formula  symmetry  theory  lowest polar phonon frequency [cm^-1]
orthorhombic zinc cobalt vanadium oxide Zn2CoV2O8  Cmce  derived from displacements and Berry phases for the dielectric response (r2SCAN+U)  109
triclinic zirconium vanadium oxide Zr15VO32  P1  derived from displacements and Berry phases for the dielectric response (r2SCAN+U)  171
CrTiSbO6  P42nm  derived from displacements and Berry phases for the dielectric response (r2SCAN+U)  189
monoclinic manganese titanium oxide Mn2Ti3O8  C2/m  derived from displacements and Berry phases for the dielectric response (r2SCAN+U)  141
rhombohedral NiGeO3  R-3  derived from displacements and Berry phases for the dielectric response (r2SCAN)  278
triclinic lithium tungsten oxide Li7W5O16  P1  derived from displacements and Berry phases for the dielectric response (r2SCAN+U+rVV10)  66
CrVO4-type iron phosphate  -  derived from displacements and Berry phases for the dielectric response (r2SCAN+U)  167